Formula, Space group, System, Theory, IP [eV], experiment
monoclinic BiSb3Te6, "Pm, No. 6", "2D sheet, layer number N = 1", PBE+D3(BJ), 5.02, -
cristobalite silicon dioxide, "P4_12_12, No. 92", "(001) slab, film 8.6 angstroms in thickness", PBE, 7.91, SiO2 (amorphous): ionisation energy 9.4 eV
trigonal Al3P2As, "P3m1, No. 156", "(11-20) slab, film 7.8 angstroms in thickness", PBEsol, 5.62, -
CdGeAs2 (cadmium germanium arsenide), -, "(110) slab, approximately 8 Å thick, indexed in the unit cell of the ordered structure", r2SCAN, 5.19, -
CdMgO2, R-3m, "(10-10) surface, 3.6 Å film", PBEsol, 4.99, -
AlAs (aluminum arsenide), -, "(110) slab, film 8.1 angstroms in thickness", PBE, 5.36, AlAs (F-43m): ionisation energy 6 eV
GeSe2 (germanium diselenide), -, 2D sheet, PBE, 5.67, -
CdI2-type hafnium disulphide, -, "2D sheet, 2 layers thick", LDA, 6.48, -